formula, symmetry, method, permittivity at 633 nm (ε1), permittivity at 633 nm (ε2)
LaMgPdCu, R3m, DFT-r2SCAN, -6.1, 12